Computed values

NaH2AlCO5 (Imma), P substituting for O (site 2 of 3), substituted fraction x = 1/20 by HSE06@PBE → calculated widest gap near the Fermi level 2.617 eV, calculated gap between filled and empty levels 1.710 eV, net spin moment of the cell 1 μB, largest spin moment on one atom 0.290 μB
Cd2HgSeTe2(11-20) surface (P3m1), 4.5 Å thick film by DFT (PBEsol) → mean distance to the nearest neighbour 2.662 Å, distance between the film's outermost nuclei 2.947 Å, shortest distance between two atoms 2.567 Å
C2CaO6Sr (R-3) by DFT (PBEsol) → mean electronic relative permittivity 2.739, long-wavelength refractive index (mean over directions) 1.655, birefringence (extraordinary less ordinary index) -0.185
Co2AlSi2 (cobalt aluminum silicide) (P-3m1), (0001) surface plane, 4.6 Å thick film by DFT (PBEsol) (remark: doubtful) → density of states within about 0.2 eV of the Fermi level 0.317 states/eV per atom
HfTiV2O8 (Immm) by DFT (PBEsol) → mean distance from Hf to its 6 nearest neighbours 2.051 Å
3C-SiC (F-43m), (110) surface, 9.3 Å film, hydrogen-capped by r2SCAN meta-GGA → calculated band gap 2.43 eV [observed: bulk SiC (3C, F-43m): band gap = 2.4 eV (300 K)]
N2SiZn (P3m1), Ge substituting for N (next to 3 Si and 1 Zn), substituted fraction x = 1/18 by revPBE (remark: doubtful) → net spin moment of the cell 0.333 μB, largest spin moment on one atom 0.026 μB
ordered InP0.5As0.5(11-20) surface (R3m), 10.6 Å thick film by r2SCAN+D4 → electron affinity 4.03 eV
PbSn intermetallic (Pmma), (100) surface plane, 11.9 Å thick film by PET-OMat-S (machine-learned potential) → surface energy 0.36 J/m²
Ga3PAsSb (Imm2) by DFT (PBEsol) → transverse speed of sound in a polycrystal 2.804 km/s, elastic Debye temperature 323.0 K
zinc-blende SnC (F-43m) by DFT-LDA → lattice constant a 5.000 Å
TaVO5 (tantalum vanadium oxide) (P2/m) by DFT (PBEsol) → energy of formation -2.56 eV per atom
Sn2STe (R-3m) by r2SCAN meta-GGA → lattice constant a 4.316 Å, lattice constant c 20.95 Å
NiFe intermetallic (P-6m2) by DFT (PBEsol) → net moment 1.53 μB per atom [observed: Fe0.5Ni0.5 (alloy, Fm-3m): saturation moment per atom = 1.56 μB (single crystal, 300 K, disordered, volume magnetization)]
ordered Bi2S1.5Te1.5, sheet by revPBE+D3(BJ) → ionization potential 5.51 eV
δ′-NNb(10-10) surface, 5.1 Å thick film by r2SCAN+rVV10 (remark: doubtful: it includes the strain energy of another functional's geometry) → surface energy 2.67 J/m²
Z phase (CrNNb), Bi substituting for Nb, 25% Bi substitution by vdW-DF-cx → density of states within about 0.4 eV of the Fermi level 0.513 states/eV per atom
HfZrTiN3 (hafnium zirconium titanium nitride) (Imm2), (010) surface plane, 6.7 Å thick film by DFT (PBE) → surface energy 1.33 J/m²
Pb2SnTiO6 (lead tin titanium oxide) (R3m), neutral Ti antisite on the Pb site (site 2 of 2), 30-atom host supercell, chemical potentials taken from the elemental phases by revPBE → defect formation energy -0.93 eV
GeSiTaTi(010) surface (Cm), 7.1 Å thick film by PET-MAD-S 1.6 (machine-learned potential) → surface energy 1.83 J/m²
Mo2SSe7W2 (P3m1), neutral S self-interstitial, supercell size: 36 atoms by PBE0@PBE → calculated widest gap near the Fermi level 1.425 eV, calculated gap between filled and empty levels 1.425 eV
SSe2Te2Zn5(11-20) surface (R3m), 4.1 Å thick film by DFT (PBEsol) → calculated band gap 2.49 eV
AlAsGaInSb2 (Pm) by rSCAN (remark: doubtful: it includes the strain energy of another functional's geometry) → energy of mixing from InGaAlAs3 and InGaAlSb3 in the Pm structure 35.69 meV/atom
AgAl3 intermetallic (R-3m), (010) surface plane, 8.7 Å thick film by EAM (force field) → surface energy 1.08 J/m²
BN (P-6m2), sheet, 3 layers by DFT (PBEsol) → electron affinity 1.53 eV [observed: BN (cubic, F-43m): electron affinity = -0.3 eV]
Ba2SrTi3O9 (P4mm), neutral O vacancy (site 4 of 6), 30-atom cell, from the pure elements by DFT-LDA (remark: doubtful: it includes the strain energy of another functional's geometry) → defect formation energy 5.97 eV
BaSrPb2O6 (barium strontium lead oxide) (Imm2) by r2SCAN meta-GGA → density 7.929 g/cm³, mean distance to the nearest neighbour 2.254 Å, lattice constant a 6.006 Å, lattice constant b 8.463 Å, lattice constant c 6.059 Å, mean distance from Ba to its 5 nearest neighbours 2.744 Å
IrSbTe(100) surface (Pca2_1), 9.6 Å thick film by DFT (PBEsol) → ionization potential 4.75 eV
CoI2 (cobalt iodide) (P-3m1), sheet, layer count 1 by rev-vdW-DF2 → work function 4.79 eV
CdO (cadmium oxide), (110) film, thickness of about 8 Å, with substitution of the outermost Cd by Hg by DFT (PBEsol) → mean distance to the nearest neighbour 2.301 Å, height between the outermost atoms 6.732 Å, distance from a replaced site to the nearest atom of the rest of the film 2.360 Å
ZnSnSb2 (zinc tin antimonide), (110) film, thickness of about 9 Å, with substitution of the outermost Sb by P by DFT (PBEsol) → electron affinity 4.60 eV
BaHfO9Sr2Ti2 (P-3m1) by DFT (PBE) (remark: doubtful) → hole mass (harmonic mean over directions) 1.226 m_e